With LAK, we obtain for PW3 (space group I-42m, no. 121) a calculated band-gap energy of 0.0 eV. Experiment gives PW3 (I-4) a band gap of 0 eV (a metal, no gap).
Calculations on AgIn3 (space group I4/mmm, no. 139) with PBEsol yield a V/N of 22 A^3/atom.
With WC, we obtain for CuO2Ti (space group R-3m, no. 166) a density of states within about 0.2 eV of the Fermi energy of 0.561 states/eV per atom, an average electron speed at the Fermi level of 3.043 10⁵ m/s, a Hill-averaged shear modulus G_H of 48.23 GPa, a polycrystalline Young's modulus (Hill) of 132.2 GPa, a Poisson's ratio (Hill) of 0.370 and a longitudinal wave speed c_L in a polycrystal of 6.569 km/s.
Calculations on O6Pb2SnTi (space group P4/mmm, no. 123) with PBE yield a Hill-averaged shear modulus G_H of 83.23 GPa, a polycrystalline Young's modulus (Hill) of 212.5 GPa, a C11 of 274.8 GPa, a C12 of 102.3 GPa and a C13 of 103.7 GPa.